Calculated properties

Q: What does DFT (PBEsol) give for Cs<sub>3</sub>FrBr<sub>4</sub> (Cmmm) ((010) biaxial strain, ε = -0.75%)?
A: The strain energy is 0.562 meV atom⁻¹ and the avg. in-plane stress (+ = tension) is -0.260 GPa.